First-principles data

Crystal; System; Functional; Remark; Energy of the molecule beside the bond before it reacts (relative to the free gas and the empty glass) [eV]
hydrogenated a-SiCN containing 39 atom % H (Si36N22C28H54 supercell); reaction Si-CH3 + H2 → Si-H + CH4 of one molecule with one Si-CH3 bond, at one 1.87 Å bond picked for a low transition state, with the attacked Si bonded to 2 N and 2 C, and the leaving C to 3 H and 1 Si at angles of 109°, 110° and 114° to the bond; r²SCAN+rVV10; "not checked against measurements; the glass is a bond-switching model"; -0.09
hydrogenated amorphous silicon, with 10% H (modelled as H12Si108); reaction Si-H + H2O → Si-OH + H2 of one molecule with one Si-H bond, at one 1.5 Å bond picked for a low transition state, with the attacked Si bonded to H at 1.50, Si at 2.32, Si at 2.37 and Si at 2.38 Å, and the leaving H to 1 Si; r²SCAN on r²SCAN+rVV10 geometries; "not checked against measurements; a learned potential made the glass; other bonds change too; some cells of the glass have a lower form"; -0.35
borophosphosilicate glass with three B and two P to 14 Si (modelled as Si28B6P4O75); reaction B-O + HCl → B-Cl + H-O of one molecule with one B-O bond, at one 1.38 Å bond picked as typical, with the attacked B bonded to 3 O, and the leaving O to 1 B and 1 P at an angle of 142° to the bond; r²SCAN on r²SCAN+rVV10 geometries; "not checked against measurements; the glass is a bond-switching model"; 0.08
hydrogenated amorphous silicon carbide (SiC:H) with 42% H (modelled as Si40C44H60); reaction Si-C + NH3 → Si-NH2 + H-C of one molecule with one Si-C bond, at one 1.91 Å bond picked as typical, with the attacked Si bonded to 4 C, and the leaving C to 1 H and 3 Si at angles of 107°, 111° and 115° to the bond; r²SCAN on r²SCAN+rVV10 geometries; "not checked against measurements; the glass is a bond-switching model"; 2.16
organosilicate glass (SiCOH) with two methyl groups to three Si (modelled as Si27C18O45H54); reaction Si-CH3 + HBr → Si-Br + CH4 of one molecule with one Si-CH3 bond, at one 1.83 Å bond picked as typical, with the attacked Si bonded to 3 O and 1 C, and the leaving C to 3 H and 1 Si at angles of 109°, 110° and 113° to the bond; r²SCAN+rVV10; "not checked against measurements; the glass is a bond-switching model"; -0.44
amorphous SiO_x (x = 1.5) in a supercell of composition Si44O66; reaction Si-Si + H2O → Si-OH + H-Si of one molecule with one Si-Si bond, at one 2.31 Å bond picked as typical, with the attacked Si bonded to 1 O and 3 Si, and the leaving Si to 3 O and 1 Si at angles of 105°, 111° and 116° to the bond; r²SCAN+rVV10; "not checked against measurements; the glass is a bond-switching model"; -0.64
amorphous carbon-doped silicon oxide (SiCOH) with a methyl/Si molar ratio of one third (represented by Si30C10O55H30); reaction Si-O + HCl → Si-Cl + H-O of one molecule with one Si-O bond, at one 1.63 Å bond picked as typical, with the attacked Si bonded to 3 O and 1 C, and the leaving O to 2 Si at an angle of 144° to the bond; PBE0-D3(BJ) on r²SCAN+rVV10 geometries; "not checked against measurements; the glass is a bond-switching model"; 0.31
fluorosilicate glass (SiOF) with 7% F (modelled as Si36F8O68); reaction Si-O + H2 → Si-H + H-O of one molecule with one Si-O bond, at one 1.62 Å bond picked as typical, with the attacked Si bonded to 4 O, and the leaving O to 2 Si at an angle of 150° to the bond; r²SCAN on r²SCAN+rVV10 geometries; "not checked against measurements; the glass is a bond-switching model"; -0.05
PSG with a 1:8 P:Si atomic ratio (modeled as Si32P4O74); reaction P=O + HF → P(F)-OH of one molecule with one P=O bond, at one 1.46 Å bond picked as typical, with the attacked P bonded to 4 O, and the double bond's O to 1 P; PBE0-D3(BJ) on r²SCAN+rVV10 geometries; "not checked against measurements; the glass is a bond-switching model"; -0.54
SiBCN (amorphous, 8 at% H, model formula Si28B24N54C8H10); reaction B-N + H2 → B-H + H-N of one molecule with one B-N bond, at one 1.46 Å bond picked for a low transition state, with the attacked B bonded to 1 N and 2 C, and the leaving N to 1 B and 2 Si at angles of 98° and 130° to the bond; rev-vdW-DF2 on r²SCAN+rVV10 geometries; "not checked against measurements; the glass is a bond-switching model; this glass's gap and easiest reactions may be those of defects"; -0.19
SiO2 (amorphous); reaction Si-O + HF → Si-F + H-O of one molecule with one Si-O bond, at one 1.62 Å bond picked as typical, with the attacked Si bonded to 4 O, and the leaving O to 2 Si at an angle of 128° to the bond; r²SCAN on r²SCAN+rVV10 geometries; "not checked against measurements; a learned potential made the glass"; -0.23